## Ge3P4 [P-43m]
r²SCAN results
ρ_calc: 3.98 g/cc
formation energy ΔE_cp relative to the most competing phases: 45 meV/atom
E_coh: 3.57 eV atom⁻¹

## monoclinic Cd₂Zn₂TeSe₃ [C2, #5]
r2SCAN+rVV10 results
ρ_calc: 5.62 g/cc
formation energy ΔE_cp relative to the most competing phases: 25 meV/atom
E_coh: 2.78 eV atom⁻¹

## orthorhombic SrB₂O₄ [Pbcn, #60]
r²SCAN results
ρ_calc: 3.34 g/cc
formation energy ΔE_cp relative to the most competing phases: 7 meV/atom
E_coh: 6.56 eV atom⁻¹

## monoclinic Ca₄Al₂Si₂O₁₁ [C2, #5]
r²SCAN results
ρ_calc: 3.62 g/cc
formation energy ΔE_cp relative to the most competing phases: 34 meV/atom
E_coh: 6.24 eV atom⁻¹

## cristobalite-type BPO4 [I-4]
r2SCAN+rVV10 results
ρ_calc: 2.85 g/cc
formation energy ΔE_cp relative to the most competing phases: -182 meV/atom
E_coh: 6.06 eV atom⁻¹
measured: density 2.807 g/cm³ (tetragonal, X-ray density, hydrothermally grown)

## orthorhombic Th₂Cu₂Pb [Cmmm, #65]
r²SCAN results
ρ_calc: 11.27 g/cc
formation energy ΔE_cp relative to the most competing phases: 7 meV/atom
E_coh: 4.81 eV atom⁻¹
DOS at E_F: 0.79 per eV per atom

## hexagonal Eu₂IrGa₃ [P6₃/mmc, #194]
r²SCAN results
ρ_calc: 9.85 g/cc
formation energy ΔE_cp relative to the most competing phases: -22 meV/atom
E_coh: 4.03 eV atom⁻¹
DOS at E_F: 0.81 per eV per atom

## tetragonal V₅SiC₂ [I4/mcm, #140]
r²SCAN results
ρ_calc: 6.01 g/cc
formation energy ΔE_cp relative to the most competing phases: 16 meV/atom
E_coh: 6.02 eV atom⁻¹
DOS at E_F: 0.39 per eV per atom

## hexagonal CrNb₄S₈ [P6₃/mmc, #194]
r2SCAN+rVV10 results
ρ_calc: 4.91 g/cc
formation energy ΔE_cp relative to the most competing phases: -20 meV/atom
E_coh: 5.60 eV atom⁻¹
DOS at E_F: 0.25 per eV per atom

## wurtzite BP [P63mc]
r²SCAN results
ρ_calc: 2.97 g/cc
formation energy ΔE_cp relative to the most competing phases: 14 meV/atom
E_coh: 5.26 eV atom⁻¹
measured: BP (F-43m): cohesive energy 229 kcal/mol (four-coordinate structure); BP (cubic, F-43m): density 2.97 g/cm³ (theoretical density)

## cubic MnPt₇ [Fm3̄m, #225]
r²SCAN results
ρ_calc: 19.44 g/cc
formation energy ΔE_cp relative to the most competing phases: 0 meV/atom
E_coh: 5.65 eV atom⁻¹
DOS at E_F: 1.15 per eV per atom

## Ag2HgSiTe2S2 [C2]
r²SCAN results
ρ_calc: 6.01 g/cc
formation energy ΔE_cp relative to the most competing phases: 108 meV/atom
E_coh: 2.93 eV atom⁻¹

## rhombohedral Tl₂Sr(CO₃)₂ [R3̄m, #166]
r²SCAN results
ρ_calc: 5.83 g/cc
formation energy ΔE_cp relative to the most competing phases: 30 meV/atom
E_coh: 5.23 eV atom⁻¹

## Ti5NbFe4 [P4/mmm]
r²SCAN results
ρ_calc: 6.75 g/cc
formation energy ΔE_cp relative to the most competing phases: 22 meV/atom
E_coh: 5.01 eV atom⁻¹
DOS at E_F: 0.35 per eV per atom

## tetragonal MgCdSn₂As₄ [I4̄, #82]
r2SCAN+rVV10 results
ρ_calc: 5.06 g/cc
formation energy ΔE_cp relative to the most competing phases: 0 meV/atom
E_coh: 3.08 eV atom⁻¹

## MnF4 [I41/a]
r2SCAN+U results
ρ_calc: 3.61 g/cc
formation energy ΔE_cp relative to the most competing phases: -104 meV/atom